Computed values

- Ag7MgF12 [R-3]: r²SCAN elastic stiffness constant C11 36.3 GPa, elastic stiffness constant C12 17.0 GPa, elastic stiffness constant C13 15.4 GPa, elastic stiffness constant C33 33.1 GPa, elastic stiffness constant C44 6.9 GPa, elastic stiffness constant C14 1.2 GPa
- Au2InSb [Pm]: r²SCAN elastic stiffness constant C11 107 GPa, elastic stiffness constant C12 82.1 GPa, elastic stiffness constant C13 57.0 GPa, elastic stiffness constant C22 93.8 GPa, elastic stiffness constant C23 57.6 GPa, elastic stiffness constant C33 138 GPa
- La2Ga3Ge2 [C2/m]: r²SCAN elastic stiffness constant C46 -9.3 GPa
- Fe(AsF3)2(AsF6)2 [P2_1/c]: r²SCAN+U+rVV10 elastic stiffness constant C11 42.5 GPa, elastic stiffness constant C12 12.0 GPa, elastic stiffness constant C13 11.3 GPa, elastic stiffness constant C22 24.1 GPa, elastic stiffness constant C23 11.9 GPa, elastic stiffness constant C33 43.7 GPa
- Sr4Ti5Si4O22 [C2/m]: r²SCAN elastic stiffness constant C46 4.9 GPa
- CuC6N2H4SCl [Ima2]: r²SCAN+rVV10 elastic stiffness constant C11 109 GPa, elastic stiffness constant C12 11.1 GPa, elastic stiffness constant C13 10.8 GPa, elastic stiffness constant C22 26.3 GPa, elastic stiffness constant C23 12.3 GPa, elastic stiffness constant C33 28.4 GPa
- ErAl3 [Pm-3m]: r²SCAN elastic stiffness constant C11 182 GPa, elastic stiffness constant C12 38.3 GPa, elastic stiffness constant C44 73.7 GPa
- ordered FeSb1.5As0.5 [Pm]: r²SCAN elastic stiffness constant C46 0.8 GPa
- Zn2CrWO6 [P2_1/c]: r²SCAN+U elastic stiffness constant C46 4.0 GPa
- CuAsOSe [P2_1]: r²SCAN elastic stiffness constant C44 14.5 GPa, elastic stiffness constant C55 25.0 GPa, elastic stiffness constant C66 13.8 GPa, elastic stiffness constant C15 2.0 GPa, elastic stiffness constant C25 -0.3 GPa, elastic stiffness constant C35 15.1 GPa
- Na2AgF6 [P2_1/c]: r²SCAN elastic stiffness constant C46 2.1 GPa
- Sr2ScMoO6 [P2_1/c]: r²SCAN+U elastic stiffness constant C44 76.4 GPa, elastic stiffness constant C55 86.7 GPa, elastic stiffness constant C66 94.5 GPa, elastic stiffness constant C15 1.4 GPa, elastic stiffness constant C25 0.1 GPa, elastic stiffness constant C35 -8.1 GPa
- HgCdGeSe4 [I-4]: r²SCAN+rVV10 elastic stiffness constant C11 58.3 GPa, elastic stiffness constant C12 38.6 GPa, elastic stiffness constant C13 28.1 GPa, elastic stiffness constant C33 45.7 GPa, elastic stiffness constant C44 22.5 GPa, elastic stiffness constant C66 32.6 GPa
- BaIn2As2 [R-3m]: r²SCAN+rVV10 elastic stiffness constant C11 94.5 GPa, elastic stiffness constant C12 22.9 GPa, elastic stiffness constant C13 30.2 GPa, elastic stiffness constant C33 91.6 GPa, elastic stiffness constant C44 30.8 GPa, elastic stiffness constant C14 14.7 GPa
- Cu2S [P4_32_12]: r²SCAN elastic stiffness constant C11 151 GPa, elastic stiffness constant C12 89.7 GPa, elastic stiffness constant C13 82.6 GPa, elastic stiffness constant C33 121 GPa, elastic stiffness constant C44 41.7 GPa, elastic stiffness constant C66 25.8 GPa
- Ba2CaIn2As4 [C2/m]: r²SCAN+rVV10 elastic stiffness constant C46 2.3 GPa
- MgRh2Zn [Fm-3m]: r²SCAN elastic stiffness constant C11 226 GPa, elastic stiffness constant C12 127 GPa, elastic stiffness constant C44 94.6 GPa
- Nb5Al4 [P63/mcm]: r²SCAN elastic stiffness constant C11 299 GPa, elastic stiffness constant C12 96.1 GPa, elastic stiffness constant C13 80.3 GPa, elastic stiffness constant C33 306 GPa, elastic stiffness constant C44 46.0 GPa
- C8H4CuN2O4 [Pnma]: r²SCAN+rVV10 elastic stiffness constant C11 75.2 GPa, elastic stiffness constant C12 14.0 GPa, elastic stiffness constant C13 26.0 GPa, elastic stiffness constant C22 129 GPa, elastic stiffness constant C23 3.0 GPa, elastic stiffness constant C33 41.1 GPa
- CaLaRhGe2 [C2/m]: r²SCAN elastic stiffness constant C46 3.0 GPa
- Mo2RhPt6 [C2/m]: r²SCAN elastic stiffness constant C46 6.4 GPa
- Mg2NiAg [P4/mmm]: r²SCAN elastic stiffness constant C11 124 GPa, elastic stiffness constant C12 49.8 GPa, elastic stiffness constant C13 71.9 GPa, elastic stiffness constant C33 90.8 GPa, elastic stiffness constant C44 64.6 GPa, elastic stiffness constant C66 49.1 GPa
- CaLaAgSn [F-43m]: r²SCAN elastic stiffness constant C11 80.3 GPa, elastic stiffness constant C12 36.0 GPa, elastic stiffness constant C44 28.6 GPa
- ZnGa2O4 [Imma]: r²SCAN elastic stiffness constant C11 329 GPa, elastic stiffness constant C12 108 GPa, elastic stiffness constant C13 166 GPa, elastic stiffness constant C22 347 GPa, elastic stiffness constant C23 168 GPa, elastic stiffness constant C33 289 GPa
- AgMnO2 [Cmcm]: r²SCAN+U elastic stiffness constant C44 7.5 GPa, elastic stiffness constant C55 14.9 GPa, elastic stiffness constant C66 45.0 GPa
- beta-K2Hg3Ge2S8: r²SCAN+rVV10 elastic stiffness constant C44 12.5 GPa, elastic stiffness constant C55 12.5 GPa, elastic stiffness constant C66 13.1 GPa, elastic stiffness constant C15 3.0 GPa, elastic stiffness constant C25 2.1 GPa, elastic stiffness constant C35 5.3 GPa
- Zr2Au [C2/m]: r²SCAN elastic stiffness constant C44 32.9 GPa, elastic stiffness constant C55 54.7 GPa, elastic stiffness constant C66 59.3 GPa, elastic stiffness constant C15 -6.9 GPa, elastic stiffness constant C25 12.1 GPa, elastic stiffness constant C35 -6.8 GPa
- IrP3O9 [P-1]: r²SCAN elastic stiffness constant C24 -6.0 GPa, elastic stiffness constant C25 -12.6 GPa, elastic stiffness constant C26 1.6 GPa, elastic stiffness constant C34 3.2 GPa, elastic stiffness constant C35 -13.2 GPa, elastic stiffness constant C36 -6.4 GPa
- Zr7Zn [P4/mmm]: r²SCAN elastic stiffness constant C11 117 GPa, elastic stiffness constant C12 78.0 GPa, elastic stiffness constant C13 76.3 GPa, elastic stiffness constant C33 128 GPa, elastic stiffness constant C44 46.5 GPa, elastic stiffness constant C66 63.7 GPa
- NiCr2Se4 [C2/m]: r²SCAN elastic stiffness constant C44 56.9 GPa, elastic stiffness constant C55 46.2 GPa, elastic stiffness constant C66 31.0 GPa, elastic stiffness constant C15 -8.2 GPa, elastic stiffness constant C25 13.7 GPa, elastic stiffness constant C35 5.9 GPa
- La2TiRh4As3 [P-4m2]: r²SCAN elastic stiffness constant C11 205 GPa, elastic stiffness constant C12 97.7 GPa, elastic stiffness constant C13 124 GPa, elastic stiffness constant C33 190 GPa, elastic stiffness constant C44 51.2 GPa, elastic stiffness constant C66 71.8 GPa
- BaPt(SO4)2 [C2/m]: r²SCAN elastic stiffness constant C46 -11.4 GPa